Crystal & Space group & System & Theory & Remark & Hole mass (harmonic mean over directions) [m_e] \\
\hline
Cd₂Ag₂ScLaP₄ & No. 156 & 1/1 superlattice & DFT (PBEsol) & - & 0.174 \\
Cu2AlGaO4 & P-3m1 & 1 + 1 superlattice & DFT (PBEsol) & doubtful: two programs disagree under PBEsol & 2.877 \\
fergusonite NbYO₄ & No. 15 & - & r2SCAN meta-GGA & - & 1.815 \\
Nb₂NaLiSe₆ & No. 38 & - & r2SCAN meta-GGA & - & 0.813 \\